Calculations on AlB3N3P (Imm2) with rev-vdW-DF2 yield a volume of 11.4 Å³ per atom. Calculations on PbSnCl6 (R3) with PBE+D3 (remark: without LO-TO splitting) yield a highest zone-center phonon of 277 cm⁻¹. With PBE0, we obtain for Pb3HfZrTiO9 (P3m1) (+1% biaxial strain in the (0001) plane) a computed smallest direct gap of 4.801 eV. With HSE06, we obtain for Ge9Si (R3m) a computed smallest direct gap of 0.902 eV. Calculations on Ta2NbCrN4 (P3m1) (-2.25% biaxial strain in the (11-20) plane, other dimensions held) with PBE yield a density of states within about 0.2 eV of the Fermi level of 0.340 states/eV per atom, a spin polarisation near the Fermi level of -20.20 %, a largest spin moment on one atom of 1.352 μB, an energy relative to the unstrained cell of 22.75 meV/atom and a mean in-plane stress, positive in tension of -13.32 GPa. In the lab, PbTiO3 (P4mm) shows an electronic permittivity of 7 (300 K) and a refractive index of 2.75 (tetragonal, at 589 nm). Calculations on tetragonal PbTiO3 (P4mm) with PBEsol yield a lowest optical phonon at the zone centre (negative if imaginary) of 89.34 cm⁻¹, a mean electronic relative permittivity of 7.188, a long-wavelength refractive index (mean over directions) of 2.681 and a birefringence (extraordinary less ordinary index) of -0.109. With PET-OMAD-S (machine-learned potential), we obtain for ScAlGaN3 (P3m1) a volume of 9.6 Å³ per atom. With PBE, we obtain for NaEuCd2 (P4/mmm) (on the lattice of NaEuTl2) a mean distance to the nearest neighbour of 3.353 Å and a mean distance from the Cd site to its 14 nearest neighbours of 3.599 Å. With r²SCAN, we obtain for ScBN2 (P3m1) a hole mass (harmonic mean over directions) of 0.688 m_e. With LDA, we obtain for TiTaC2 (Pmmn) (+1.6% uniaxial strain along [100]) a density of states within about 0.2 eV of the Fermi level of 0.306 states/eV per atom. Calculations on Sr2ZrRuO6 (I4/m) with optB86b-vdW yield a density of states within about 0.2 eV of the Fermi level of 0.268 states/eV per atom, a spin polarisation near the Fermi level of -92.12 % and a largest spin moment on one atom of 1.385 μB. With PET-OMAD-S (machine-learned potential), we obtain for ordered Nb0.5Ta0.5Mo (P4/mmm) a shear modulus (Hill average) of 54.89 GPa, a Young's modulus (Hill average) of 151.4 GPa, an elastic constant C11 of 319.4 GPa, an elastic constant C12 of 152.5 GPa, an elastic constant C13 of 152.5 GPa and an elastic constant C33 of 320.9 GPa. With LDA, we obtain for ZnSn (Pbca) a density of states within about 0.4 eV of the Fermi level of 0.298 states/eV per atom. Calculations on Zr5AgSb3 (P63/mcm) (-0.8% uniaxial strain along [11-20]) with PET-OMat-S (machine-learned potential) yield a volume of 21.5 Å³ per atom. With PBEsol, we obtain for Al2CTe (R3m) a formation energy of 0.07 eV per atom. With r²SCAN, we obtain for NbV3O8 (Cm) (no spin) a density of states within about 0.4 eV of the Fermi level of 0.371 states/eV per atom and an energy relative to the ferromagnetic start of 317.8 meV per V atom. Calculations on YScIn2Al2N6 (P3m1) (-0.5% uniaxial strain along [0001]) with PBEsol yield a computed band gap of 1.42 eV. With LDA, we obtain for ordered Cd0.5Zn0.5S (P-4m2) (+2% uniaxial strain along [110]) (remark: without LO-TO splitting) a highest zone-center phonon of 314 cm⁻¹. Calculations on Zr2CN (P4/mmm) (+2.25% uniaxial strain along [100], other dimensions held) with vdW-DF-cx yield a density of states at the Fermi level of 0.248 states/eV per atom, a mean Fermi velocity of 7.880 10⁵ m/s, an energy relative to the unstrained cell of 9.176 meV/atom and a uniaxial stress, positive in tension of 10.12 GPa. Calculations on PbRuO4 (P-42_1m) (-2% biaxial strain in the (100) plane) with PBE (remark: doubtful: the average over energy may be far from the value at the Fermi level itself, and can even change the other way) yield a density of states within about 0.4 eV of the Fermi level of 0.425 states/eV per atom. With PBE, we obtain for Sr3Ni2O5 (Immm) (-1.2% biaxial strain in the (100) plane) a longest distance from Ni to its first shell of neighbours of 1.932 Å and a strain normal to the (100) plane of 0.883 %. Calculations on Ti3VSi4 (Pmmm) (-1.5% biaxial strain in the (010) plane) with MACE-MPA-0 (machine-learned potential) yield a volume of 14.0 Å³ per atom. With PBEsol, we obtain for cubic Laves phase SrIr2 a density of states within about 0.2 eV of the Fermi level of 1.032 states/eV per atom. With PBEsol, we obtain for TiSiO4 (P-3m1) an electron effective mass of 1.22 electron masses.